adsorbed O2 on hydroxylated alpha-Al2O3(0001), 15.3 bridging OH/nm², non-dissociative adsorption, θ = 0.73 nm⁻² by ωB97M-V//r2SCAN+rVV10 (remark: not checked against measurements) → E_ad (negative values indicate attraction to the surface) -0.14 eV
adsorbed N2O on the clean p(2×2)-reconstructed Si0.5Ge0.5(100) surface with buckled dimers, non-dissociative adsorption, θ = 0.82 nm⁻² by rev-vdW-DF2//r2SCAN+rVV10 (remark: the same calculation in r2SCAN+rVV10 missed its lab check; one random arrangement of the alloy; at best metastable, as a reacted form is lower in r2SCAN+rVV10) → E_ad (negative values indicate attraction to the surface) -0.23 eV
PhSH adsorbed on W(110), with half a layer of O in threefold hollows (2×1), non-dissociative adsorption, θ = 0.88 nm⁻² by r2SCAN+rVV10 (remark: not checked against measurements) → E_ad (negative values indicate attraction to the surface) -1.33 eV
Al(C2H5)2Cl/RhAl(110) with mixed Al/Rh termination by r2SCAN+rVV10//rev-vdW-DF2 (remark: the same calculation in rev-vdW-DF2 missed its lab check) → adsorption energy, with more negative values meaning stronger binding -2.06 eV, ΔE_form (ref. Al(s), CH4(g), HCl(g), H2(g)) -0.05 eV
MgCp2 adsorbed on TiN(111), with a full layer of NH in the places of the next N, coverage 1.08 per nm², intact by rev-vdW-DF2 (remark: not checked against measurements; an idealized termination) → E_ad (negative values indicate attraction to the surface) -0.48 eV
atomic H adsorbed on bare θ-TaN(0001), ending in Ta, coverage of 1.12 × 10¹⁴ cm⁻² by vdW-DF2 (remark: the same calculation in r2SCAN+rVV10 missed its lab check; the surface is metastable, as it has a lower form) → E_ad (negative values indicate attraction to the surface) -3.54 eV, adsorption energy per half H2 molecule consumed, free H2 as reference -1.09 eV
SiCl4 adsorbed on bare rutile SnO2(110), coverage 0.78 per nm², intact by RPBE-D3//r2SCAN+rVV10 (remark: not checked against measurements; depends on the slab's thickness; at best metastable, as a reacted form is lower in r2SCAN+rVV10) → E_ad (negative values indicate attraction to the surface) -0.58 eV
cyclic adsorbate cyclo[CH(CH2CH3)CH2CH2CH2CH2CH2] on a Ru(10-15) slab by rev-vdW-DF2 (remark: this method missed its lab check) → adsorption energy, with more negative values meaning stronger binding -1.14 eV, formation energy w.r.t. CH4(g) + H2(g) 3.86 eV
SiMe2Cl2 adsorbed on β-Si3N4(0001) with 6.0 NH2 and 6.0 NH per nm², non-dissociative adsorption, θ = 0.67 nm⁻² by ωB97M-V//r2SCAN+rVV10 (remark: not checked against measurements) → E_ad (negative values indicate attraction to the surface) -0.47 eV
clean anatase TiO2(101) with adsorbed CH2, non-dissociative adsorption, θ = 0.86 nm⁻² by HSE06-D3//r2SCAN+rVV10 (remark: not checked against measurements) → E_ad (negative values indicate attraction to the surface) -3.19 eV
SiH4 adsorbed on (111)-oriented NiSi with Ni/Si termination after predeposition of 2.6 Si atoms/nm², slab cell with a surface area of 1.16 nm² by rev-vdW-DF2 (remark: this method missed its lab check on clean surfaces) → adsorption energy, with more negative values meaning stronger binding -0.23 eV, adsorption energy difference from the bare surface (positive if weaker) 0.04 eV
SiMe3(OMe) adsorbed on α-cristobalite SiO2(101) with 2.4 OSiMe3 and 2.4 OH per nm², non-dissociative adsorption, θ = 0.61 nm⁻² by RPA+rSE@PBEsol//r2SCAN+rVV10 (remark: not checked against measurements; distant slab atoms move, so it may depend on the cell's size; one of several forms of this termination) → E_ad (negative values indicate attraction to the surface) -0.60 eV
HCl on AlN(0001) with F:top-Al = 3:4, non-dissociative adsorption, θ = 1.00 nm⁻² by r2SCAN+rVV10 (remark: not checked against measurements; the slab has an unscreened polarization field; at best metastable, as a reacted form is lower in r2SCAN+rVV10; a bond of the surface opens) → E_ad (negative values indicate attraction to the surface) -1.20 eV
Co(EtCp)2 adsorbed on Co(0001) by RPBE//rev-vdW-DF2 (remark: the same calculation in rev-vdW-DF2 missed its lab check) → adsorption energy, with more negative values meaning stronger binding 0.29 eV, formation energy relative to Co(s), CH4(g) and H2(g) 16.85 eV
CH3CCCCH(ads) on Mo(110) by RPBE//rev-vdW-DF2 (remark: the same calculation in rev-vdW-DF2 missed its lab check) → adsorption energy, with more negative values meaning stronger binding -4.19 eV, formation energy w.r.t. CH4(g) + H2(g) 5.22 eV
Si3H8 adsorbed on the Si-terminated (111) face of C54-type TiSi2 after preadsorption of 8.8 Br atoms per nm², slab cell with a surface area of 1.36 nm² by r2SCAN+rVV10//rev-vdW-DF2 (remark: the same calculation in rev-vdW-DF2 missed its lab check on clean surfaces; the surface itself rearranges; the layer rearranges into a lower form than its reference; it may split as it lands; the search may have missed a lower arrangement of the layer; may include a further rebuilding of the surface; the layer is metastable) → adsorption energy, with more negative values meaning stronger binding -0.33 eV